- Ru6AlNb2Ti3 in C2/m, #12: PBEsol speed of sound (longitudinal, polycrystalline) 6.564 km s⁻¹, shear sound speed (polycrystalline) 3.550 km s⁻¹, Debye temperature ΘD from the average sound velocity 484.5 K
- Ga5AlN6 in Cmmm, +1% biaxial strain in the (001) plane: HISS computed energy band gap 2.59 eV
- Ta2O5 in Cmmm, #65: HSE06 computed energy band gap 3.63 eV; vs expt.: Ta2O5 (phase not stated): band gap 4.0 eV (approximate)
- Zn4SeTe3 in P3m1, #156: PBEsol+SOC (remark: doubtful: the gap is so narrow that the bands may be inverted) electron effective mass 0.07 m_0
- Cr3Rb3Se2S4 in P1, #1: revTPSS total magnetic moment per atom 0.75 μB per atom
- MgBaPF in P4/nmm, #129: DSH computed energy band gap 3.00 eV
- In2NP in P3m1, #156, +0.75% biaxial strain parallel to (0001): LDA volume per atom 19.9 Å³/atom
- LuSr2SbO6 in C2/m, #12: MS0 electron effective mass 0.39 m_0
- NbTaLu2O8 in I-4, #82: HSE06 computed energy band gap 5.44 eV
- AlInN2 in P3m1, #156, +0.5% biaxial strain parallel to (11-20): PBEsol volume per atom 13.0 Å³/atom
- MoTiNb4 in P-3m1, #164: MACE-MPA-0 (machine-learned potential) bulk elastic modulus 170 GPa
- Sc4As3S in Cmmm, #65, +1% biaxial strain parallel to (001): r2SCAN+SOC near-Fermi-level density of states (DOS, window half-width ≈ 0.2 eV) 0.236 states/eV per atom, elastic strain energy 2.449 meV per atom, half-trace of the in-plane stress tensor (compression negative) 1.926 GPa
- Ag2GeSSe2 in Cmc21: PBEsol bulk elastic modulus 54 GPa
- TiSi3C4 in Amm2, +1% biaxial strain in the (001) plane: PBEsol+DMFT largest local d moment surviving at long times in the paramagnet 0.038 Bohr magnetons, max. instantaneous d moment 1.434 Bohr magnetons
- WC-type MoP, uniaxial strain ε = +1.6% along [1-100]: PBEsol near-Fermi-level density of states (DOS, window half-width ≈ 0.2 eV) 0.403 states/eV per atom, average electron speed at the Fermi level 6.073 10⁵ m/s, elastic strain energy 3.064 meV per atom, tension-positive uniaxial stress 4.486 GPa
- Ga3InPAs3 in Amm2, #38: HSE06 computed energy band gap 0.86 eV
- NiAl3Ba2Ge4 in C222, #21: PBEsol crystal density 5.518 g cm⁻³, ⟨dNN⟩ 2.662 Å, a-axis length 5.937 Å, lattice parameter b 12.03 Å, lattice parameter c 5.939 Å, mean Al–neighbor distance (4 nearest neighbors) 2.580 Å
- Au3Sr2Ge in R-3m, #166, +1.5% biaxial strain parallel to (0001): HSE06 (remark: without LO-TO splitting) highest optical phonon frequency at Γ 139 1/cm
- NbAl in Fd-3m: r²SCAN crystal density 5.987 g cm⁻³, ⟨dNN⟩ 2.785 Å, a-axis length 6.431 Å, average Nb-site bond length (8 nearest neighbors) 2.785 Å
- GaAlIn2S4 in P1, #1: r²SCAN hole effective mass (harmonic mean over directions) 0.371 m_0
- Zr2HfO6 in P-31m, #162: r²SCAN crystal density 6.735 g cm⁻³, ⟨dNN⟩ 2.105 Å, a-axis length 5.368 Å, lattice parameter c 4.515 Å, average Zr-site bond length (6 nearest neighbors) 2.103 Å
- SnMoW in I4/mmm, #139, P = 3 GPa: r²SCAN softest optical mode frequency at q = 0 (negative if unstable) 66.63 1/cm
- Ag2TlBSe4 in I-4: PBEsol ΔEf -0.10 eV atom⁻¹
- Rh2CdMgGe in Cm, #8: r²SCAN crystal density 8.003 g cm⁻³, ⟨dNN⟩ 2.556 Å, mean Mg–neighbor distance (6 nearest neighbors) 2.835 Å, mean Cd–neighbor distance (6 nearest neighbors) 2.833 Å